First-principles data

CoCuAl6 (Pmmm, #47), neutral Co vacancy, 32-atom supercell by AM05 => density of states within about 0.4 eV of the Fermi energy 0.428 states/eV per atom
TiNi12Sb3 (P4/mmm, #123), Au atom occupying a Ni lattice site (site 2 of 5), Au doping level: 8.33% by OFR2 => density of states within about 0.4 eV of the Fermi energy 0.771 states/eV per atom